First-principles data

Ca3Bi2 (space group #167) by DFT-HSE06 => calculated band gap 1.30 eV
MgZn7S7Se (space group #156), using the CdZn7S7Se cell parameters by PBEsol+D3(BJ) => calculated band gap 1.68 eV
TaCu2 (space group #71) by BEEF-vdW => calculated band gap 0.00 eV
UCoP2 (space group #129) by PBEsol+SOC => calculated band gap 0.00 eV
Nb2PtPd3 (space group Pmm2), +1.5% biaxial strain in the (100) plane by LAK => calculated band gap 0.00 eV
Y3NbO7 (space group #63), under biaxial strain of +2.4% in the (001) plane, other dimensions fixed by GW (G0W0@r2SCAN) => calculated band gap 4.71 eV
Sr2CN2F2 (space group #164) by DFT-r2SCAN => calculated band gap 4.13 eV
COS (space group #160) by HSE06+D3 => calculated band gap 6.18 eV
Al4GaP5 (space group I-4) by DFT-PBEsol => calculated band gap 1.46 eV
Ba2ScBiSn2O9 (space group #65) by revTPSS => calculated band gap 2.31 eV
Y6ScInN8 (space group #10), -1.5% (100) biaxial strain by rSCAN => calculated band gap 0.86 eV
NbMo2Te6 (space group #187) by DFT-HSE06 => calculated band gap 0.00 eV